NbSeTe, two-dimensional (2D) nanosheet; SevenNet-l3i5 (machine-learned potential) (remark: without LO-TO splitting); ω$_{max}$(Γ): 251 cm^-1